Task: estimate the HSE06 result for CaIn₂SnO₆ [R3].
Answer: calculated largest gap near EF 3.325 eV and calculated energy of the lowest unoccupied state relative to the highest occupied state 3.325 eV

Q: What does SOGGA11-X give for GaSH [P1]?
A: The calculated largest gap near EF is 4.973 eV and the calculated energy of the lowest unoccupied state relative to the highest occupied state is 4.973 eV.